First-principles data

Task: estimate the DD-r2SCANH with spin-orbit coupling result for the cesium gold sulfide CsAuS [Cmcm, No. 63].
Answer: calculated band gap 3.50 eV